- CH2OH adsorbed on Ru(0001) precovered with 3.9 O per nm², 1.02 nm² cell: rev-vdW-DF2 (remark: this method missed its lab check on clean surfaces) ΔE_form with CH4, H2O and H2 gases as the energy reference 0.96 eV, E_ads − E_ads(clean surface), positive if weaker 0.18 eV
- MoO(acac)2(OH) adsorbed on Mo(110), acac: acetylacetonate: RPBE//rev-vdW-DF2 (remark: the same calculation in rev-vdW-DF2 missed its lab check; some starts fell apart, so it may be short-lived) formation energy relative to Mo(s), CH4(g), H2O(g) and H2(g) 10.09 eV
- interstitial O in amorphous InGaZnO4, at a site where it rests at charge 0 as a peroxide ion, with O bonded to Zn at 1.97 Å, Zn at 2.02 Å, In at 2.52 Å, and O bonded to Ga at 1.92 Å, In at 2.23 Å, Fermi level at the conduction band minimum, against ½O2: HSE06 hybrid DFT (remark: a learned potential made the glass; not checked against measurements, and a related check on crystals missed; a single hole may be bound too weakly; one site in one model; a lower form of another sort isn't counted) E_form, charge state -1 0.62 eV